First-principles data

Hg7MgO8 [Cm]
functional: r2SCAN
computed Eg: 0.38 eV